Calculated properties

At the CCSD(T)//ωB97X-D3(BJ) level, the reaction ZrHCl(g) → ZrCl(g) + H(g) (remark: not checked against measurements; a ground state's spin is unsure) shows a bond dissociation energy at 0 K of 3.17 eV.
At the r2SCAN-D4//ωB97X-D3(BJ) level, the gas-phase dissociation ZrCl2(OtBu) → ZrCl(OtBu) + Cl (remark: not checked against measurements; a ground state's spin is unsure) shows a bond dissociation energy at 0 K of 5.41 eV.
According to ωB97M-V//ωB97X-D3(BJ), the dissociation of gaseous Co(PF3)3 into Co(PF3)2 and PF3 (remark: not checked against measurements; the double hybrid and the other functionals disagree) has a bond dissociation energy at 0 K of 1.43 eV.
At the B2GP-PLYP-D3(BJ)//ωB97X-D3(BJ) level, the reaction SiHFCl2(g) → SiHCl2(g) + F(g) (remark: not checked against measurements) shows a bond dissociation energy at 0 K of 6.58 eV.
At the ωB97M-V//ωB97X-D3(BJ) level, the gas-phase dissociation GaEt2Cl → GaEtCl + C2H5 (remark: not checked against measurements) shows a bond dissociation energy at 0 K of 2.94 eV.
According to ωB97M-V//ωB97X-D3(BJ), the gas-phase dissociation SiH3(NHMe) → SiH2(NHMe) + H (remark: not checked against measurements) has a bond dissociation energy at 0 K of 3.83 eV.
According to CCSD(T)//ωB97X-D3(BJ), the gas-phase dissociation SnF3(NH2) → SnF3 + NH2 (remark: not checked against measurements) has a bond dissociation energy at 0 K of 3.22 eV.
According to r2SCAN-D4//ωB97X-D3(BJ), the gas-phase dissociation Mo(NtBu)2Br2 → Mo(NtBu)Br2 + NtBu (remark: not checked against measurements; the double hybrid and the other functionals disagree) has a bond dissociation energy at 0 K of 4.47 eV.
According to PBE0-D3(BJ)//ωB97X-D3(BJ), the gas-phase dissociation MoO2Et → MoO2 + C2H5 (remark: not checked against measurements) has a bond dissociation energy at 0 K of 3.07 eV.
At the PBE0-D3(BJ)//ωB97X-D3(BJ) level, the dissociation of gaseous As(CF3)3 into As(CF3)2 and CF3 (remark: not checked against measurements) shows a bond dissociation energy at 0 K of 2.47 eV.
According to CCSD(T)//ωB97X-D3(BJ), the gas-phase dissociation AlCl3(SMe2) → AlCl2(SMe2) + Cl (remark: not checked against measurements) has a bond dissociation energy at 0 K of 5.27 eV.
At the CCSD(T)//ωB97X-D3(BJ) level, the dissociation of gaseous CrO2(OH)2 into CrO2(OH) and OH (remark: not checked against measurements; some of this molecule's thresholds have a large triples correction; spin-contaminated) shows a bond dissociation energy at 0 K of 3.83 eV.
At the PBE0-D3(BJ)//ωB97X-D3(BJ) level, the reaction C2H5Br(g) → C2H5(g) + Br(g) (parent molecule: bromoethane) (remark: not checked against measurements) shows a bond dissociation energy at 0 K of 2.93 eV.
According to B2GP-PLYP-D3(BJ)//ωB97X-D3(BJ), the reaction FeCl2(CO)4(g) → FeCl(CO)4(g) + Cl(g) (remark: not checked against measurements; the double hybrid and the other functionals disagree) has a bond dissociation energy at 0 K of 1.69 eV.
According to CCSD(T)//ωB97X-D3(BJ), the reaction B(O)H(g) → BH(g) + O(g) (remark: not checked against measurements) has a bond dissociation energy at 0 K of 9.44 eV.
According to PBE0-D3(BJ)//ωB97X-D3(BJ), the reaction HCOOH(g) → O2CH(g) + H(g) (parent molecule: formic acid) (remark: not checked against measurements) has a bond dissociation energy at 0 K of 4.54 eV.
At the r2SCAN-D4//ωB97X-D3(BJ) level, the gas-phase dissociation GaMe2(NEt2) → GaMe(NEt2) + CH3 (remark: not checked against measurements) shows a bond dissociation energy at 0 K of 3.01 eV.
At the r2SCAN-D4//ωB97X-D3(BJ) level, the gas-phase dissociation MeSO3H → CH3SO2 + OH (parent molecule: methanesulfonic acid) (remark: not checked against measurements) shows a bond dissociation energy at 0 K of 3.53 eV.
At the r2SCAN-D4//ωB97X-D3(BJ) level, the reaction IrBr3(g) → IrBr2(g) + Br(g) (remark: not checked against measurements) shows a bond dissociation energy at 0 K of 2.33 eV.
At the ωB97M-V//ωB97X-D3(BJ) level, the gas-phase dissociation ZnMe(nPr) → Zn(nPr) + CH3 (remark: not checked against measurements) shows a bond dissociation energy at 0 K of 3.11 eV.
At the PBE0-D3(BJ)//ωB97X-D3(BJ) level, the gas-phase dissociation Si(OH)(OtBu) → Si(OtBu) + OH (remark: not checked against measurements) shows a bond dissociation energy at 0 K of 5.11 eV.
At the PBE0-D3(BJ)//ωB97X-D3(BJ) level, the gas-phase dissociation In(allyl)Me → InMe + allyl (remark: not checked against measurements) shows a bond dissociation energy at 0 K of 0.54 eV.
At the PBE0-D3(BJ)//ωB97X-D3(BJ) level, the gas-phase dissociation POI2 → POI + I (remark: not checked against measurements) shows a bond dissociation energy at 0 K of 0.87 eV.
At the ωB97M-V//ωB97X-D3(BJ) level, the gas-phase dissociation NbO(OMe) → Nb(OMe) + O (remark: not checked against measurements) shows a bond dissociation energy at 0 K of 7.41 eV.